Simulation summary

cubic W (Im3̄m), indium impurity atom on the (110) facet, (5 4 1̄) vicinal slab, no reconstruction, steps ∥ [11̄1], terraces 11.6 Å across, 1 In/8.2 Å of step, In-for-W substitution at the step edge | DFT-PBEsol | Δz above the unrelaxed step-edge atoms: 0.28 angstrom | lateral offset from the unrelaxed step edge toward the lower terrace: 0.13 angstrom | shortest In-W interatomic distance: 2.82 angstrom
Ru (P63/mmc), solute Co on the (0001) surface, unreconstructed, with the B step (close-packed, with a triangular microfacet), on the vicinal (01-19) surface with terraces 10.5 Å wide on average, between A and B steps in turn, one Co per 8.1 Å of step, with Co in place of a top-layer Ru atom at the step's foot | DFT-PBEsol | Δz above the unrelaxed step-edge atoms: -2.16 angstrom | lateral offset from the unrelaxed step edge toward the lower terrace: 0.77 angstrom | shortest Co-Ru interatomic distance: 2.55 angstrom